Computed values

DFT-r2SCAN predicts that ZrTa5C6 (space group P-3m1, No. 164) (ε_biax = -1% in the (0001) plane) has a cell volume per atom of 11 Å^3/atom.
r2SCAN+D3(BJ) gives LaYAl2O6 (space group I-42m, No. 121) (ε_biax = +1% in the (100) plane) a cell volume per atom of 11 Å^3/atom.